Calculated properties

monoclinic C14H8S4 (space group Cc, No. 9) / r2SCAN+rVV10 / bulk modulus: 12 GPa
hexagonal Ca3IrIn3Ge2 (space group P-62m, No. 189) / r2SCAN / electrons per atom (filled shells, Ir 5d): 8.3 / band centre from the Fermi level (filled shells, Ir 5d): -1.88 eV / electrons per atom (filled shells, In 5s): 1.2 / band centre from the Fermi level (filled shells, In 5s): -5.73 eV / electrons per atom (filled shells, In 5p): 2.3 / band centre from the Fermi level (filled shells, In 5p): -2.98 eV
γ-LiV2O5 / r2SCAN+U / electron effective mass: 18.00 electron masses
tetragonal Ca2Cu3ZnSn4 (space group P-4m2, No. 115) / r2SCAN / unscreened plasma energy of free electrons: 5.15 eV / least unscreened plasma energy over polarisations: 4.07 eV / lowest plasmon: 12.81 eV / sunlight absorbed by an opaque piece: 41 % / daylight through a 10 nm film: 30 % / width of hyperbolic range: 0.00 eV